Simulation summary

Ni2Ta3 (I4/mmm, tetragonal), neutral tantalum antisite on the nickel site (Ta_Ni), supercell size: 25 atoms, chemical potential limit: Ta-rich / PET-OMat-S (machine-learned potential) / energy of formation: 0.8 eV
CaO4Cl2, neutral oxygen vacancy (V_O) in a sheet, 28-atom cell, chemical potentials of the pure elements / PBEsol / energy of formation: 0.5 eV
Hf2GeSb (P6_3/mmc, hexagonal), neutral germanium antisite on the hafnium site (Ge_Hf), 32-atom cell, chemical potentials of the pure elements / TM (remark: doubtful: it includes the strain energy of another functional's geometry) / energy of formation: 3.1 eV
Ga2V5Si (Fmmm, orthorhombic), neutral gallium vacancy (Vac_Ga), 32-atom cell, chemical potentials of the pure elements / LDA (remark: doubtful: it includes the strain energy of another functional's geometry) / energy of formation: 2.5 eV